Crystal & Symmetry & Theory & Remark & Result & experimental value \\
\hline
NiFe intermetallic & #166 & PBE & - & electronic density of states near the Fermi level (within about 0.4 eV) 1.067 states/eV per atom; DOS spin polarization near E$_F$ -50.69 %; maximum site-projected spin moment 2.520 μB & Fe0.5Ni0.5 (alloy, Fm-3m): ordered moment 2.6 μB (for Fe, neutron diffraction and magnetometry) \\
Nb4S3Se5 & P3m1 & PBE+D3(BJ) & doubtful & electronic density of states near the Fermi level (within about 0.4 eV) 0.710 states/eV per atom & - \\